Computed values

Compound & Space group & Case & Theory & Remark & Electron band mass [mₑ] & experimental value \\
\hline
YIn$_{5}$N$_{6}$ & #12 & cell parameters taken from YSc$_{5}$N$_{6}$ & PBE & - & 0.12 & - \\
zinc-blende GeC & F-43m & +1% biaxial strain in the (001) plane & LDA & - & 0.33 & - \\
Sc$_{3}$LaO$_{6}$ & #146 & - & RPBE & doubtful & 3.62 & - \\
In3Ga2AlP6 & Cm & - & PBEsol & - & 0.11 & - \\
14H-SiC & - & 7.5 GPa & GFN1-xTB (tight binding) & - & 0.63 & SiC (phase not stated) at ambient pressure: electron mass 0.6 m_e \\
Ga3AlN4 & R3m & - & r2SCAN & - & 0.21 & - \\
Mg$_{2}$TiGeO$_{6}$ & #146 & uniaxial strain ε = -0.5% along [0001] & LDA & - & 1.39 & - \\
MgCd$_{2}$ZnTe$_{4}$ & #8 & shear strain of +1.5% between the [100] and [010] directions & PBEsol & - & 0.09 & - \\
Pb$_{2}$SSe & #38 & - & revTPSS & - & 0.16 & - \\
BaSrPt$_{2}$O$_{6}$ & #187 & - & LAK & - & 0.90 & - \\
W$_{4}$Se$_{7}$Te & #156 & - & PBE+D3(BJ) & - & 0.49 & - \\
MgGe$_{2}$ZrO$_{5}$ & #156 & (0001) biaxial strain, ε$_{∥}$ = +1.5%, ε$_{⊥}$ = 0 & rVV10 & - & 0.85 & - \\
Pb$_{2}$SO$_{5}$ & #12 & - & SCAN & - & 0.58 & - \\
Lu$_{2}$GaAlO$_{6}$ & #146 & - & r2SCAN & - & 0.40 & - \\
Li8MnO6 & R-3 & at 2.5 GPa & LDA & doubtful & 4.07 & - \\
cubic antiperovskite Ca$_{3}$NAs & - & - & LDA & - & 0.22 & - \\
Al$_2$LuYO$_6$ & P$\bar{3}$m1, no. 164 & - & SCAN & - & 0.39 & - \\
MgHf2O5 & Cmcm & - & PBEsol & - & 0.48 & - \\
SnGe$_{3}$O$_{8}$ & #12 & uniaxial strain ε = -0.5% along [001] & RPBE & - & 0.24 & - \\
orthorhombic CrVO4 & Cmcm & - & PBEsol & not the ground state & 0.96 & - \\
YAlN$_{2}$ & #166 & - & PBEsol & doubtful: the gap is so narrow that the bands may be inverted & 0.27 & - \\
CdZnSc$_{4}$O$_{8}$ & #216 & shear strain of +1.5% between the [110] and [001] directions & r2SCAN & - & 0.41 & - \\
CdI$_{2}$ & - & nanosheet & r2SCAN & - & 0.48 & - \\
TiO$_{2}$ & #180 & - & r2SCAN & - & 1.21 & TiO2 (anatase, I41/amd): electron mass 1 m_e (smallest effective mass, slightly oxygen-deficient) \\